{"formula": "hollandite-type MnO2", "xc": "Boltzmann equation in r²SCAN+U", "κ_C/(κ_P + κ_C) at room temperature (r2SCAN+U phonon BTE) [%]": 0.00, "r2SCAN+U average phonon linewidth-to-frequency ratio at room temperature [%]": 0.4}
{"formula": "hafnium tungsten oxide HfWO4", "sg": "I41/amd, No. 141", "xc": "Boltzmann equation in r²SCAN+U", "κ_C/(κ_P + κ_C) at room temperature (r2SCAN+U phonon BTE) [%]": 7.11, "mean relative phonon linewidth at room temperature (BTE, r2SCAN+U) [%]": 2.22}
{"formula": "CaTi(BO3)2", "sg": "R-3", "xc": "Boltzmann equation in r²SCAN+U+rVV10", "κ_C/(κ_P + κ_C) at room temperature (r2SCAN+U phonon BTE) [%]": 3.59, "lattice thermal conductivity along the least conductive direction at room temperature (BTE, r2SCAN+U) [W/(m K)]": 6.91, "ratio of maximum to minimum directional lattice thermal conductivity at room temperature from the Boltzmann transport equation with r2SCAN+U": 1.65, "mean relative phonon linewidth at room temperature (BTE, r2SCAN+U) [%]": 1.37, "orientation-averaged phonon thermal conductivity at room temperature calculated with vdW-corrected r²SCAN+U [W/(m K)]": 9.91}
{"formula": "silver copper oxide Ag2Cu2O3", "sg": "I41/amd, No. 141", "xc": "Boltzmann equation in r²SCAN+U", "κ_C/(κ_P + κ_C) at room temperature (r2SCAN+U phonon BTE) [%]": 7.74, "mean relative phonon linewidth at room temperature (BTE, r2SCAN+U) [%]": 1.92}
{"formula": "CeVO4F", "sg": "C2/m", "xc": "Boltzmann equation in r²SCAN+U", "κ_C/(κ_P + κ_C) at room temperature (r2SCAN+U phonon BTE) [%]": 30.86, "ratio of maximum to minimum directional lattice thermal conductivity at room temperature from the Boltzmann transport equation with r2SCAN+U": 1.46, "lattice thermal conductivity along the least conductive direction at room temperature (BTE, r2SCAN+U) [W/(m K)]": 1.23, "mean relative phonon linewidth at room temperature (BTE, r2SCAN+U) [%]": 7.85, "average lattice thermal conductivity at room temperature (r2SCAN+U) [W/(m K)]": 1.57}
{"formula": "Cu5O2(AsO4)2", "sg": "P-1", "xc": "Boltzmann equation in r²SCAN+U", "κ_C/(κ_P + κ_C) at room temperature (r2SCAN+U phonon BTE) [%]": 18.00, "mean relative phonon linewidth at room temperature (BTE, r2SCAN+U) [%]": 3.90}
{"formula": "NiMnP2O7", "sg": "C2, No. 5", "xc": "Boltzmann equation in r²SCAN+U", "κ_C/(κ_P + κ_C) at room temperature (r2SCAN+U phonon BTE) [%]": 21.43, "mean relative phonon linewidth at room temperature (BTE, r2SCAN+U) [%]": 6.01}
{"formula": "samarium nickel platinum oxide Sm2NiPtO6", "sg": "P21/c, No. 14", "xc": "Boltzmann equation in r²SCAN+U", "κ_C/(κ_P + κ_C) at room temperature (r2SCAN+U phonon BTE) [%]": 5.49, "mean relative phonon linewidth at room temperature (BTE, r2SCAN+U) [%]": 2.06}
{"formula": "magnesium vanadium oxide MgVO3", "sg": "Cmcm, No. 63", "xc": "Boltzmann equation in r²SCAN+U", "κ_C/(κ_P + κ_C) at room temperature (r2SCAN+U phonon BTE) [%]": 2.51, "mean relative phonon linewidth at room temperature (BTE, r2SCAN+U) [%]": 1.66}
{"formula": "BaCoTeO6", "sg": "P312, No. 149", "xc": "Boltzmann equation in r²SCAN+U", "κ_C/(κ_P + κ_C) at room temperature (r2SCAN+U phonon BTE) [%]": 2.86, "mean relative phonon linewidth at room temperature (BTE, r2SCAN+U) [%]": 1.56}
{"formula": "magnesium iron niobium oxide Mg2FeNb2O8", "sg": "C2/c, No. 15", "xc": "Boltzmann equation in r²SCAN+U", "κ_C/(κ_P + κ_C) at room temperature (r2SCAN+U phonon BTE) [%]": 13.00, "mean relative phonon linewidth at room temperature (BTE, r2SCAN+U) [%]": 1.80}
{"formula": "Co2P3O10", "sg": "P-1, No. 2", "xc": "Boltzmann equation in r²SCAN+U", "κ_C/(κ_P + κ_C) at room temperature (r2SCAN+U phonon BTE) [%]": 25.02, "r2SCAN+U average phonon linewidth-to-frequency ratio at room temperature [%]": 3.6}
{"formula": "cesium manganese vanadium oxide Cs3Mn3V4O16", "sg": "P-1, No. 2", "xc": "Boltzmann equation in r²SCAN+U", "κ_C/(κ_P + κ_C) at room temperature (r2SCAN+U phonon BTE) [%]": 34.18, "r2SCAN+U average phonon linewidth-to-frequency ratio at room temperature [%]": 3.6}
{"formula": "copper magnesium vanadium oxide Cu3MgV4O14", "sg": "P1, No. 1", "xc": "Boltzmann equation in r²SCAN+U", "κ_C/(κ_P + κ_C) at room temperature (r2SCAN+U phonon BTE) [%]": 42.56, "mean relative phonon linewidth at room temperature (BTE, r2SCAN+U) [%]": 5.03}
{"formula": "MnFeGaO4", "sg": "Imma", "xc": "Boltzmann equation in r²SCAN+U", "κ_C/(κ_P + κ_C) at room temperature (r2SCAN+U phonon BTE) [%]": 2.89, "mean relative phonon linewidth at room temperature (BTE, r2SCAN+U) [%]": 2.03}
{"formula": "MnAl2O4 spinel", "sg": "Fd-3m, No. 227", "xc": "Boltzmann equation in r²SCAN+U", "κ_C/(κ_P + κ_C) at room temperature (r2SCAN+U phonon BTE) [%]": 3.66, "mean relative phonon linewidth at room temperature (BTE, r2SCAN+U) [%]": 1.09}
{"formula": "Zn3MnFe8O16", "sg": "P-4m2", "xc": "Boltzmann equation in r²SCAN+U", "κ_C/(κ_P + κ_C) at room temperature (r2SCAN+U phonon BTE) [%]": 3.28, "r2SCAN+U average phonon linewidth-to-frequency ratio at room temperature [%]": 1.9}
{"formula": "Li4Fe(P3O9)2·4H2O", "sg": "P-1, No. 2", "xc": "Boltzmann equation in r²SCAN+U", "κ_C/(κ_P + κ_C) at room temperature (r2SCAN+U phonon BTE) [%]": 30.47, "r2SCAN+U average phonon linewidth-to-frequency ratio at room temperature [%]": 4.9}
{"formula": "ilmenite-type MnGeO3", "sg": "R-3, No. 148", "xc": "Boltzmann equation in r²SCAN+U", "κ_C/(κ_P + κ_C) at room temperature (r2SCAN+U phonon BTE) [%]": 3.00, "r2SCAN+U average phonon linewidth-to-frequency ratio at room temperature [%]": 1.8}
{"formula": "Li2Cu5Si4O14", "sg": "P-1, No. 2", "xc": "Boltzmann equation in r²SCAN+U", "κ_C/(κ_P + κ_C) at room temperature (r2SCAN+U phonon BTE) [%]": 13.16, "r2SCAN+U average phonon linewidth-to-frequency ratio at room temperature [%]": 2.7}
{"formula": "Cu2Al6O5(BO3)4", "sg": "Cm, No. 8", "xc": "Boltzmann equation in r²SCAN+U", "κ_C/(κ_P + κ_C) at room temperature (r2SCAN+U phonon BTE) [%]": 13.48, "mean relative phonon linewidth at room temperature (BTE, r2SCAN+U) [%]": 2.11}
{"formula": "SrCu(SeO3)2", "sg": "C2/c, No. 15", "xc": "Boltzmann equation in r²SCAN+U", "κ_C/(κ_P + κ_C) at room temperature (r2SCAN+U phonon BTE) [%]": 10.25, "r2SCAN+U average phonon linewidth-to-frequency ratio at room temperature [%]": 2.4}
{"formula": "magnesium vanadium oxide Mg2VO3", "sg": "P-3m1, No. 164", "xc": "Boltzmann equation in r²SCAN+U", "κ_C/(κ_P + κ_C) at room temperature (r2SCAN+U phonon BTE) [%]": 0.73, "mean relative phonon linewidth at room temperature (BTE, r2SCAN+U) [%]": 0.58}
{"formula": "SnVO4", "sg": "Cmmm", "xc": "Boltzmann equation in r²SCAN+U", "κ_C/(κ_P + κ_C) at room temperature (r2SCAN+U phonon BTE) [%]": 2.00, "mean relative phonon linewidth at room temperature (BTE, r2SCAN+U) [%]": 1.70}
{"formula": "Ba2SrY2Cu2PtO10", "sg": "C2/m, No. 12", "xc": "Boltzmann equation in r²SCAN+U", "κ_C/(κ_P + κ_C) at room temperature (r2SCAN+U phonon BTE) [%]": 10.37, "mean relative phonon linewidth at room temperature (BTE, r2SCAN+U) [%]": 2.02}
{"formula": "PdV2O6", "sg": "C2/c", "xc": "Boltzmann equation in r²SCAN+U", "κ_C/(κ_P + κ_C) at room temperature (r2SCAN+U phonon BTE) [%]": 11.51, "ratio of maximum to minimum directional lattice thermal conductivity at room temperature from the Boltzmann transport equation with r2SCAN+U": 1.81, "lattice thermal conductivity along the least conductive direction at room temperature (r2SCAN+U) [W/(m K)]": 2.79, "mean relative phonon linewidth at room temperature (BTE, r2SCAN+U) [%]": 2.72, "κ_l,avg (300 K, phonon BTE, r2SCAN+U) [W/(m K)]": 3.69}
{"formula": "barium cobalt oxide BaCoO2", "sg": "P3121, No. 152", "xc": "Boltzmann equation in r²SCAN+U+rVV10", "κ_C/(κ_P + κ_C) at room temperature (r2SCAN+U phonon BTE) [%]": 10.26, "mean relative phonon linewidth at room temperature (BTE, r2SCAN+U) [%]": 3.09}
{"formula": "copper nickel oxide Cu2NiO3", "sg": "Pmmn, No. 59", "xc": "Boltzmann equation in r²SCAN+U", "κ_C/(κ_P + κ_C) at room temperature (r2SCAN+U phonon BTE) [%]": 1.76, "mean relative phonon linewidth at room temperature (BTE, r2SCAN+U) [%]": 1.50}
{"formula": "yttrium copper oxide Y6Cu11O24", "sg": "P-1, No. 2", "xc": "Boltzmann equation in r²SCAN+U", "κ_C/(κ_P + κ_C) at room temperature (r2SCAN+U phonon BTE) [%]": 4.31, "mean relative phonon linewidth at room temperature (BTE, r2SCAN+U) [%]": 0.94}
{"formula": "CaNiSi2O6", "sg": "C2/c", "xc": "Boltzmann equation in r²SCAN+U", "κ_C/(κ_P + κ_C) at room temperature (r2SCAN+U phonon BTE) [%]": 7.00, "mean relative phonon linewidth at room temperature (BTE, r2SCAN+U) [%]": 1.30}
{"formula": "monoclinic Gd2MoO6", "xc": "Boltzmann equation in r²SCAN+U", "κ_C/(κ_P + κ_C) at room temperature (r2SCAN+U phonon BTE) [%]": 20.00, "mean relative phonon linewidth at room temperature (BTE, r2SCAN+U) [%]": 2.40}
{"formula": "GdCu6O8I", "sg": "Fm-3m", "xc": "Boltzmann equation in r²SCAN+U", "κ_C/(κ_P + κ_C) at room temperature (r2SCAN+U phonon BTE) [%]": 3.00, "mean relative phonon linewidth at room temperature (BTE, r2SCAN+U) [%]": 1.10}